Calculated properties

We ran r²SCAN+rVV10 with HSE06 band edges on Y(0001) on KCl(001) (rock salt structure) and found that its electron barrier is 1.31 eV. We ran r²SCAN+rVV10 on the orthorhombic IrSi (010)/tetragonal AlInP<sub>2</sub> (100) [zincblende (110)] interface and found that its shortest distance across is 2.28 Å and its interface dipole is 0.13 eV. We ran HSE06 + spin-orbit coupling on In<sub>0.625</sub>Ga<sub>0.375</sub>As<sub>0.75</sub>Sb<sub>0.25</sub>/In<sub>x</sub>Al<sub>1−x</sub>Sb (x = 0.25), coherently strained to (001)-oriented GaSb and found that its electron barrier from the first layer into the second is 1.262 eV, its hole barrier from the first layer into the second is -0.098 eV, its calculated first layer's gap is 0.098 eV and its calculated second layer's gap is 1.262 eV. We ran r²SCAN on the W/InGaAs<sub>2</sub> (001) contact and found that its interface energy is 1.88 J/m². When the NiTe<sub>2</sub>/ML InSe contact is calculated with r²SCAN+rVV10 with HSE06 band edges (remark: this method failed a lab check: a barrier's change between two contacts, against spectra), the electron barrier is 0.521 eV and the hole barrier is 1.891 eV. We ran r²SCAN+rVV10 with HSE06 band edges on the SiO<sub>2</sub> (001) (I-42d)/orthorhombic Ca<sub>2</sub>Sn (100) heterojunction and found that its valence offset (film less substrate) is -6.71 eV and its conduction offset (film less substrate) is 0.74 eV. We ran r²SCAN+rVV10 with HSE06 band edges on the cubic BaSnO<sub>3</sub> (100)/InSe (0001) (P6<sub>3</sub>/mmc) heterojunction and found that its valence offset (film less substrate) is -0.86 eV and its conduction offset (film less substrate) is 0.60 eV. We ran r²SCAN+rVV10 on the cubic MgAu (110)/hexagonal BeO (11-20) interface (remark: this method failed a lab check: work of separation) and found that its work of separation is 0.46 J/m². Experiment gives the interface of Ge with MgO a conduction band offset of 3.48 eV (MgO's edge is the higher, from measured valence offset and band gaps 7.83 and 0.67 eV, XPS core-level). When Fm-3m MgO(100) on Fd-3m Ge(100) is calculated with r²SCAN+rVV10 with HSE06 band edges (remark: this method missed its lab check), the conduction offset (film less substrate) is 4.35 eV. We ran r²SCAN+rVV10 on the cubic ZnS (110)/tetragonal Ga<sub>2</sub>AsP (100) [zincblende (110)] interface, fit 3 and found that its work of separation is 0.62 J/m², its shortest distance across is 2.20 Å and its interface dipole is -0.11 eV. When the Cd (0001)/ML α-In<sub>2</sub>Se<sub>3</sub> (tetrahedral In down) contact is calculated with r²SCAN+rVV10 with HSE06 band edges (remark: this method failed a lab check: a barrier's change between two contacts, against spectra), the electron barrier is 0.085 eV and the hole barrier is 1.453 eV. When β-Si<sub>3</sub>N<sub>4</sub>/Si(111) interface with Sb substituted for Si (sheet concentration of 1.95×10¹⁴ atoms/cm²) is calculated with r²SCAN (remark: a nearly equal site gives another shift; an idealized interface; this method failed its lab check), the energy relative to the main interface site (in place of Si, in the interior of Si) is 0.45 eV, the energy relative to the main interface site (in place of Si, in the sixth atomic layer of Si) is 0.43 eV, the energy relative to the main interface site (in place of Si, in the third atomic layer of Si) is 0.00 eV, the energy relative to the main interface site (in place of Si, in the second atomic layer of Si) is 0.37 eV, the energy relative to the main interface site (in place of Si, in the first atomic layer of Si) is 0.08 eV and the energy relative to the main interface site (in place of Si, in the interior of β-Si3N4) is 6.02 eV.